{"formula": "α-cristobalite SiO₂(101) slab bearing 4.9 single silanols (≡Si-OH) per square nanometer of surface", "case": "band of the O-H stretch of weakly hydrogen-bonded OH bonded to Si (2 modes per cell) at the reacting site after the step O-H* + SiMe3(NMe2) → O-SiMe3* + HNMe2, 1.6 nm² cell", "xc": "rev-vdW-DF2", "remark": "the product may have lower forms", "average length of the stretching bonds [Å]": 0.974}